Computed values

nitrogen on the oxygen site near the interface of a-Al₂O₃ on a-InGaZnO₄, 2.5 Å into the amorphous InGaZnO4 from interface 1 | TASK (remark: one site in one model; a nearby site is lower; a lower state of another sort isn't counted; includes a wider rearrangement of the stack; its depth differs with its charge; the same calculation in HSE06 missed its lab check) | (+3/+2) charge transition level above the VBM of amorphous InGaZnO₄: 1.36 eV
C_O substitutional defect near the amorphous SiO₂–amorphous InGaZnO₄ interface, model 2, 2.0 Å into the amorphous InGaZnO4 from interface 1 | DFT (r2SCAN) (remark: one site in one model; one charge is only metastable; the glass itself may hold the carrier; a nearby site is lower; a lower state of another sort isn't counted; includes a wider rearrangement of the stack; an unsure charge correction; the same calculation in HSE06 missed its lab check) | (+3/+2) charge transition level above the VBM of amorphous InGaZnO₄: 1.94 eV